Computed values

| formula | system | theory | remark | core-level Hf 4f7/2 binding-energy shift (relative to the substrate's own line) [eV] |
|---|---|---|---|---|
| amorphous HfO2 surface at a coverage of 6.7 OH per nm² | surface Hf atom (bonded to 6 O, and to I of the adsorbate; 3.1 Å below the adsorbate-free surface's top heavy atom) beside intact adsorbed SiI4, coverage 0.84 × 10¹⁴ cm⁻² | HSE06 ΔSCF on r²SCAN+rVV10 geometries | its lab check passed, but had no case like this; one small patch, and a learned potential made the glass; at best metastable, as a reacted form is lower; less sure for a transition metal in a compound | 0.44 |